Calculated properties

We ran LDA on an atomically thin sheet of Cd2AsCl (remark: doubtful: the k-mesh, or the interpolation on it, may be too coarse; without LO-TO splitting) and found that its highest optical phonon frequency at Γ is 219 cm^-1.